DFT results

* GdRb5O4 (Pmmn), O self-interstitial (O(i)): r2SCAN interstitial oxygen binding energy 0.68 eV, change in cell volume induced by one extra oxygen atom 3.9 Å^3, change in the cell's net magnetic moment due to a single oxygen interstitial 0.00 μB
* K2VO2(PO4) (P21/m), interstitial O: r2SCAN interstitial oxygen binding energy -0.86 eV, change in cell volume induced by one extra oxygen atom 35.0 Å^3, change in the cell's net magnetic moment due to a single oxygen interstitial 0.00 μB
* CdCs4O3 (C2/c), O self-interstitial (O(i)): r2SCAN interstitial oxygen binding energy 0.64 eV, change in cell volume induced by one extra oxygen atom 8.7 Å^3, change in the cell's net magnetic moment due to a single oxygen interstitial 0.00 μB
* RhZrGe (Pnma), O in an interstitial position (O(i)): r2SCAN interstitial oxygen binding energy 2.12 eV, change in cell volume induced by one extra oxygen atom 6.9 Å^3, change in the cell's net magnetic moment due to a single oxygen interstitial 0.00 μB
* delafossite CuLaO2, O self-interstitial (O(i)): PBEsol interstitial oxygen binding energy 0.72 eV, change in cell volume induced by one extra oxygen atom -1.6 Å^3, change in the cell's net magnetic moment due to a single oxygen interstitial 0.00 μB, unsigned volume change induced by one extra oxygen atom 1.6 Å^3
* Cd2Rb6Cs4O7 (P-1), O self-interstitial (O(i)): r2SCAN interstitial oxygen binding energy 1.13 eV, change in cell volume induced by one extra oxygen atom 20.6 Å^3, change in the cell's net magnetic moment due to a single oxygen interstitial 0.00 μB
* Nb2Ba5O10 (C2221), O self-interstitial (O(i)): r2SCAN interstitial oxygen binding energy 0.87 eV, change in cell volume induced by one extra oxygen atom 3.0 Å^3, change in the cell's net magnetic moment due to a single oxygen interstitial 0.00 μB
* K2ZrO3 (Cmcm), interstitial O: r2SCAN interstitial oxygen binding energy 0.06 eV, change in cell volume induced by one extra oxygen atom 9.4 Å^3, change in the cell's net magnetic moment due to a single oxygen interstitial 0.00 μB
* TiFeSi (Ima2), interstitial O: BEEF-vdW interstitial oxygen binding energy 1.78 eV, change in cell volume induced by one extra oxygen atom 5.1 Å^3, change in the cell's net magnetic moment due to a single oxygen interstitial -0.32 μB